Calculated properties

β-Al0.25In0.25Ga1.5O3/β-Ga0.5Al1.5O3 heterojunction grown on β-Al0.5Ga1.5O3(010)
functional: a dielectric-dependent hybrid + SOC
electron barrier from the first layer into the second: 1.56 eV
theoretical first layer's gap: 5.06 eV
theoretical second layer's gap: 6.78 eV

P63mc CdSe(10-10)/I41/amd GdVO4(100) heterointerface
functional: r2SCAN+rVV10 with HSE06 band edges
remark: 4f levels left out
valence offset (film less substrate): 2.78 eV
conduction offset (film less substrate): -0.225 eV